Computed values

When InGa3P4 (space group Cm) (+3.6% biaxial strain in the (100) plane, other dimensions held) is calculated with DFT (LDA), the electron effective mass is 0.07 m_e.
We ran mBJ on Th2N2Se (space group I4/mmm) (on the lattice of Th2N2Te) (remark: doubtful) and found that its electron effective mass is 1.10 m_e.
We ran PW91 on ordered Sn0.75Si0.25C (space group P-43m, no. 215) (remark: doubtful: the k-points may have missed a band edge, or a crossing of bands) and found that its electron effective mass is 0.62 m_e.
When ordered Cd0.5Zn0.5Te (space group P3m1, no. 156) is calculated with GLLB-SC, the electron effective mass is 0.09 m_e.